Calculated properties

We ran DFT (r2SCAN) on Ag<sub>2</sub>BGaSe<sub>4</sub> (I-4) and found that its distance to the next valence band is 0.26 eV.

We ran r2SCAN+rVV10 on FrCeCuS3 (Cmcm) and found that its distance to the next valence band is 0.00 eV.

When F<sub>2</sub>OSn<sub>2</sub> (C2/m) is calculated with r2SCAN+rVV10, the distance to the next valence band is 0.21 eV.

We ran r2SCAN+rVV10 on I<sub>2</sub>Sr (Pbca) and found that its distance to the next valence band is 0.00 eV.

We ran r2SCAN+rVV10 on Ba2LaAlS5 (Cmc21) and found that its distance to the next valence band is 0.00 eV.

When Suzuki-phase Br<sub>8</sub>MgNa<sub>6</sub> is calculated with r2SCAN+rVV10, the distance to the next valence band is 0.00 eV.

When CdGeP<sub>2</sub>Rb (P-1) is calculated with r2SCAN+rVV10, the distance to the next valence band is 0.34 eV.

We ran r2SCAN+rVV10 on K3BeCl5 (I4/mcm) and found that its distance to the next valence band is 0.05 eV.

We ran r2SCAN+rVV10 on DyNa<sub>3</sub>Se<sub>6</sub>Sm<sub>2</sub> (C2/m) and found that its distance to the next valence band is 0.00 eV.

When Bi<sub>3</sub>PSr<sub>6</sub> (P2<sub>1</sub>/c) is calculated with r2SCAN+rVV10, the distance to the next valence band is 0.00 eV.

When SnTe<sub>4</sub>Y<sub>2</sub> (C2/m) is calculated with r2SCAN+rVV10, the distance to the next valence band is 0.54 eV.

We ran r2SCAN+rVV10 on C<sub>3</sub>H<sub>3</sub>N<sub>5</sub>O<sub>4</sub> (P2<sub>1</sub>/c) and found that its distance to the next valence band is 0.00 eV.

When AgMgScF6 (P-31c) is calculated with DFT (r2SCAN), the distance to the next valence band is 0.00 eV.

When Ac<sub>5</sub>LaP<sub>6</sub> (C2/m) is calculated with r2SCAN+rVV10, the distance to the next valence band is 0.00 eV.

We ran r2SCAN+rVV10 on Ge<sub>6</sub>Se<sub>8</sub>Sn (R-3) and found that its distance to the next valence band is 0.08 eV.

We ran r2SCAN+rVV10 on Cl<sub>6</sub>CsCu<sub>2</sub>Sb (R-3) and found that its distance to the next valence band is 0.00 eV.